DFT results

compound & case & method & remark & result \\
\hline
monoclinic gallium sesquioxide & Ga-site K ($\mathrm{K_{Ga}}$), q = -2 defects on Ga(oct) sites at 1E20/cm³, excl. free-carrier scattering & PBEsol (partly with r2SCAN force constants) + T-matrix and Boltzmann transport & the same calculation in r2SCAN missed its lab check on dopants that give free carriers; the defect's scattering is probably a little low; the longest shear waves are probably too slow & mean defect scattering rate of 1 THz phonons 1.0 ns⁻¹ \\
the reaction CCHCHCHCC* → CCHCHCHC* + C* on Si-terminated TiSi(210) (axes b < c < a) & - & r2SCAN+rVV10//rev-vdW-DF2 & the same calculation in rev-vdW-DF2 missed its lab check & activation barrier relative to the adsorbed reactant 1.29 eV \\
amorphous In-Ga-Zn oxide (In:Ga:Zn = 2:1:3) & Ga atom (bonded to 4 O at 1.81 to 1.90 Å), defect-free, quenched sample 5 & DFT (r2SCAN) & such values missed their lab check; a learned potential made the glass & ⁷¹Ga quadrupolar coupling constant C_Q 19.1 MHz; electric field gradient asymmetry parameter 0.64 \\
HCHO on Ru(0001) in the presence of preadsorbed acac (2.5 ligands/nm²) & 1.59 nm² cell, acac: acetylacetonate & RPBE//rev-vdW-DF2 & the same calculation in rev-vdW-DF2 missed its lab check on clean surfaces; the clean surface's cell may differ in width & adsorption energy relative to that on the clean surface (positive = destabilized) 0.40 eV \\
free-standing (10$\bar{1}$0) La$_2$O$_3$ slab (hexagonal, P-3m1) comprising 4 cation layers & 2×1 slab supercell, top and bottom each binding 2 HF per 48 Å² cell, (hkl) in the 3.9 × 3.9 × 6.1 Å setting & r2SCAN+rVV10 & not checked against measurements & effective coordination number in cation layer 1 from the surface, averaged over both faces 5.8; effective coordination number in cation layer 2 from the surface, averaged over both faces 6.1 \\
isolated S atom on free-standing pristine single-layer 1H-WSe$_2$ & at the transition state for permeation & r2SCAN+rVV10 & bonds of the sheet break open; the guest pulls one of the sheet's atoms from its place & max. harmonic vib. freq. of the guest (frozen host) 509 cm-1; 2nd highest harmonic wavenumber of the guest with the sheet frozen 479 cm-1 \\
a-InGaO (In:Ga = 1:5) & Ga atom (bonded to 4 O at 1.85 to 1.91 Å), quenched sample no. 5, free of defects & HSE06 on r2SCAN geometries & such values missed their lab check; a learned potential made the glass & ⁷¹Ga quadrupolar coupling constant C_Q 20.1 MHz \\
SiO$_2$ (amorphous) with 2.1 × 10¹⁴ OSiMe3/cm² and 2.1 × 10¹⁴ OH/cm² & etch step (*O)3Si(OH) + HF(g) + H2O(g) → (*O)2SiF(OH) + *OH + H2O(g) (HF breaking the Si-O back bond, with H2O as the proton's relay), reaction site: Si, initial bonds to O: 1.60, 1.61, 1.62 and 1.65 Å, bond broken: 1.61 Å, cell area: 1.45 nm² & rev-vdW-DF2//r2SCAN+rVV10 & not checked against measurements; one patch of a glass that a learned potential made; one site of one small amorphous model; the product is barely a minimum & adsorbed product complex energy with respect to the isolated reactants 0.40 eV \\
gallium mononitride & Ga-site Sn neighboring a F interstitial ($\mathrm{Sn_{Ga}}$–$\mathrm{F_{i}}$), charge +1, spin 1/2, about C1 symmetry, nucleus: Ga with 4 N at 1.94 to 1.95 Å, 1.95 Å from the atom with the most spin & hybrid DFT (HSE06) & the isotropic part lacks core polarization & smallest-magnitude principal value of the ⁶⁹Ga hyperfine tensor -73.8 MHz; ⁶⁹Ga A-tensor eigenvalue of intermediate magnitude -75.4 MHz; ⁶⁹Ga A-tensor eigenvalue of largest magnitude -80.5 MHz \\
pristine (110) face of NiAl & ordered monolayer of the sulfonic acid C12H26O3S (R-SO3H → RSO3* + ½ H2, R = dodecyl), 4.33 molecules per square nanometre, with 1 in the computational cell & rev-vdW-DF2 & not checked against measurements & average reaction energy per adsorbate (uncoated surface and gas as reference, negative = favourable) -2.76 eV; grafting energy per unit area from the vapour onto the ungrafted surface (negative = favourable) -12.0 eV/nm²; work function of the bare surface 4.95 eV \\
F diffusing outward at the Si-terminated (112) surface of WSi$_2$ (tetragonal) & fluorine overlayer of 4.8 atoms/nm² (4 per cell), most loosely bound atom migrating from its most stable interstitial site in the top 2.15 Å to its most stable adsorption site, others left adsorbed & RPBE + harmonic transition-state theory on rescaled rev-vdW-DF2 geometries and vibrations & not checked against measurements; a host atom moved far off its site; the saddle leads to a state with another adatom moved & common logarithm of the first-order rate constant (s⁻¹) at 200 °C 2.9; common logarithm of the first-order rate constant (s⁻¹) at 300 °C 4.7; common logarithm of the first-order rate constant (s⁻¹) at 400 °C 5.9 \\
aluminium nitride & Al-site vanadium, charge -1, spin 3/2, about C1 symmetry, nucleus: Al with 4 N at 1.83 to 1.91 Å, 3.12 Å from the atom with the most spin & hybrid DFT (HSE06) & - & ²⁷Al quadrupolar coupling constant -4.95 MHz; asymmetry parameter η 0.36; ∫(ρ↑ − ρ↓) dV over the atom's Voronoi cell 0.016 electrons; PAW-sphere s spin population of the atom 0.003 electrons; p contribution to the site's PAW-sphere spin magnetisation 0.003 electrons; atomic d spin population ρ$_d$ (PAW sphere) 0.002 electrons \\
cyclic surface species cyclo[C(CH$_2$CH$_3$)(SiCl)CHCHCHCH] on the mixed cobalt/silicon-terminated CoSi$_2$(110) face & - & RPBE//rev-vdW-DF2 & the same calculation in rev-vdW-DF2 missed its lab check & ΔE$_f$ [CH$_4$(g)/SiH$_4$(g)/HCl(g)/H$_2$(g) reference] 7.33 eV \\
4H-carborundum & C-site Ca ($\mathrm{Ca_{C}}$), 4H polytype, hexagonal C site, charge state +2, Ca relaxed off-center, free-carrier scattering neglected, defect concentration 1×10²⁰ cm⁻³ & PBEsol (partly with r2SCAN force constants) + T-matrix and Boltzmann transport & the same calculation in r2SCAN missed its lab check on dopants that give free carriers; rough, as its electronic state depends on the k-points & mean rate of pure mass-difference scattering of phonons by defects at 2 THz 0.087 ns⁻¹; mean rate of pure mass-difference scattering of phonons by defects at 3 THz 0.49 ns⁻¹; mean rate of pure mass-difference scattering of phonons by defects at 4 THz 1.9 ns⁻¹; mean rate of pure mass-difference scattering of phonons by defects at 6 THz 18 ns⁻¹; mean rate of pure mass-difference scattering of phonons by defects at 8 THz 65 ns⁻¹; mean rate of pure mass-difference scattering of phonons by defects at 12 THz 28 ns⁻¹ \\
solid C8H18Si2 (SMILES C[Si](C)(C)C#C[Si](C)(C)C) & molecular solid crystallizing in P21/c, primitive cell containing 2 formula units & rev-vdW-DF2 & this method missed its lab check on differences between like compounds; melting and decomposition are ignored; a very soft mode may overstate the entropy and pressure; this functional's sublimation energies depend on the pseudopotentials & log10 VP (Pa, -25 °C) -0.3 \\
Si2Cl6 adsorbed on Ni-terminated δ-Ni2Si(100) (axes b < a < c) precovered with 22.9 Ni per nm² & cell cross-section 1.05 nm^2 & optB88-vdW//rev-vdW-DF2 & the same calculation in rev-vdW-DF2 missed its lab check on clean surfaces & energy of adsorption (negative = exothermic) -1.31 eV; adsorption energy relative to that on the clean surface (positive = destabilized) -0.12 eV \\